DFT results

[GGA-PBEsol] intermetallic Mn2Pd3Au6 (space group C2/m, monoclinic), (001)-oriented surface, 9.8 Å film: E_vac − E_F = 4.98 eV
[SG4] intermetallic TiNbNi2Zn2, slab cut parallel to the (10-10) plane, about 15 Å thick, with Pt for the outermost Ni: E_vac − E_F = 4.86 eV
[r²SCAN] Hf2Pd2Au, (001) film, about 10 Å thick (on the ordered crystal's own axes): E_vac − E_F = 4.26 eV
[LDA] HfGeTe, slab cut parallel to the (100) plane, about 10 Å thick: E_vac − E_F = 4.61 eV
[r2SCAN+SOC] LaAu2GaSn (space group P4/nmm), (100) surface, 6.8 Å film: E_vac − E_F = 3.98 eV
[r²SCAN] intermetallic Rh3Pt (space group P4/mmm, tetragonal), (110)-oriented surface, 7.6 Å film: E_vac − E_F = 5.30 eV
[r²SCAN] titanium iridium germanide Ti2IrGe2 (space group P4/mnc, tetragonal), (100)-oriented surface, 12.8 Å film: E_vac − E_F = 3.97 eV
[r²SCAN] intermetallic La3Cu (space group Pnma, orthorhombic), (100)-oriented surface, 7.0 Å film: E_vac − E_F = 2.83 eV
[GGA-PBEsol] intermetallic ScPt2In, slab cut parallel to the (110) plane, about 7 Å thick, with Sn for the outermost In (remark: doubtful): E_vac − E_F = 4.29 eV
[GGA-PBEsol] Y3PdAl5 (space group P-62m), (10-10) surface, 12.1 Å film: E_vac − E_F = 3.38 eV
[SG4] intermetallic LaRuSn, slab cut parallel to the (001) plane, about 10 Å thick (on the ordered crystal's own axes), with Ce for the outermost La: E_vac − E_F = 2.81 eV
[HSE06] CaRuGa2 (space group R-3m), (11-20) surface, 4.2 Å film: E_vac − E_F = 2.88 eV
[HSE06] Heusler YCu2In (space group Fm-3m, cubic), (110)-oriented surface, 9.2 Å film (remark: doubtful: the cells may differ in a second way, such as a distortion that only some of them made, so their differences needn't come from the stated change): E_vac − E_F = 3.88 eV
[HSEsol] zirconium titanium silicide ZrTiSi4 (space group P-1, triclinic), (010)-oriented surface, 15.1 Å film: E_vac − E_F = 3.84 eV
[HSE06] strontium copper arsenide SrCu2As2, slab cut parallel to the (100) plane, about 11 Å thick (on the ordered crystal's own axes): E_vac − E_F = 4.03 eV
[r²SCAN] V4C3 (space group R-3m), (11-20) surface, 7.2 Å film: E_vac − E_F = 3.87 eV
[r²SCAN] Pt5Zn4Ga (space group P4/mmm), (101) surface, 8.4 Å film (remark: doubtful: the cells may differ in a second way, such as a distortion that only some of them made, so their differences needn't come from the stated change): E_vac − E_F = 4.89 eV
[mBEEF] intermetallic CrIr3 (space group Pm-3m, cubic), (111)-oriented surface, 4.4 Å film (remark: doubtful): E_vac − E_F = 5.25 eV
[HSE06] Pt6Ni2Al (space group C2/m), (100) surface, 8.1 Å film: E_vac − E_F = 4.63 eV
[r²SCAN] γ-lithium iron dioxide, (001)-oriented surface, 8.1 Å film: E_vac − E_F = 4.50 eV
[LDA] PuPt (space group Cmcm), (001) surface, 17.0 Å film: E_vac − E_F = 3.67 eV
[HSE06] Fe2Co4CGe2, (101) film, about 12 Å thick ({111} on the underlying cubic axes), with Pt for the outermost Co (remark: doubtful): E_vac − E_F = 5.32 eV
[BLYP] intermetallic LaPtPdGa2 (space group P4/nmm, tetragonal), (100)-oriented surface, 8.6 Å film: E_vac − E_F = 3.61 eV
[HSE06] Ti3IrO (space group Cmcm), (110) surface, 11.4 Å film (remark: doubtful: the cells may differ in a second way, such as a distortion that only some of them made, so their differences needn't come from the stated change): E_vac − E_F = 3.47 eV